DFT results

We ran rMS-RPBEl on Cs3AgAuCl2Br3 [I4mm] and found that its harmonic average of the effective mass of holes over crystal directions is 2.932 m₀.

We ran DFT-PBEsol on InAlS3 [R32] and found that its harmonic average of the effective mass of holes over crystal directions is 0.653 m₀, its shear modulus (VRH average) is 36.38 GPa, its isotropic Young's modulus in the Voigt–Reuss–Hill (VRH) scheme is 96.34 GPa, its elastic constant C11 is 149.9 GPa and its elastic constant C12 is 76.79 GPa.

When MgHgO2 [R-3m, rhombohedral] is calculated with DFT-PBEsol, the harmonic average of the effective mass of holes over crystal directions is 1.302 m₀, the shear modulus (VRH average) is 27.91 GPa, the isotropic Young's modulus in the Voigt–Reuss–Hill (VRH) scheme is 76.89 GPa, the elastic constant C11 is 145.9 GPa and the elastic constant C12 is 49.40 GPa.

When Y2CuAgSe4 [Cm, monoclinic] is calculated with DFT-r2SCAN, the harmonic average of the effective mass of holes over crystal directions is 0.521 m₀, the highest Gamma-point phonon wavenumber of the calculated cell is 216.6 1/cm and the E_mix (ref. YCuSe2 and YAgSe2, both C2/m) is 23.20 meV per atom.

We ran DFT-PBEsol on K2PdPt2Te4 [Fmmm, orthorhombic] (remark: doubtful: the gap is so narrow that the bands may be inverted) and found that its harmonic average of the effective mass of holes over crystal directions is 0.275 m₀.

When InAl3P2SbAs [Amm2, orthorhombic] is calculated with MS0, the harmonic average of the effective mass of holes over crystal directions is 0.214 m₀.

When AlNbO4 [Cmmm] is calculated with DFT (LDA), the harmonic average of the effective mass of holes over crystal directions is 1.599 m₀.

When Cs2CaI3Cl [Immm] is calculated with DFT (LDA) (remark: doubtful), the harmonic average of the effective mass of holes over crystal directions is 1.200 m₀.

When Ba4TlIn3Sb4 [Cm, monoclinic] is calculated with DFT-PBEsol, the harmonic average of the effective mass of holes over crystal directions is 0.310 m₀, the shear modulus (VRH average) is 18.62 GPa, the isotropic Young's modulus in the Voigt–Reuss–Hill (VRH) scheme is 46.97 GPa, the highest Gamma-point phonon wavenumber of the calculated cell is 132.6 1/cm, the E_mix (ref. BaTlSb and BaInSb, both P63mc) is 1.335 meV per atom and the ν_VRH is 0.261.

We ran HSE06+D3(BJ) on AuSeCl [P-1, triclinic] (remark: doubtful) and found that its harmonic average of the effective mass of holes over crystal directions is 0.845 m₀.

We ran AM05 on SrMgSF2 [P4mm, tetragonal] (remark: doubtful) and found that its harmonic average of the effective mass of holes over crystal directions is 0.838 m₀.

We ran DFT-PBEsol on MgZnGeSiP4 [I-4, tetragonal] and found that its harmonic average of the effective mass of holes over crystal directions is 0.324 m₀, its shear modulus (VRH average) is 39.72 GPa, its isotropic Young's modulus in the Voigt–Reuss–Hill (VRH) scheme is 102.1 GPa, its elastic constant C11 is 117.5 GPa, its elastic constant C12 is 58.43 GPa and its elastic constant C13 is 62.90 GPa.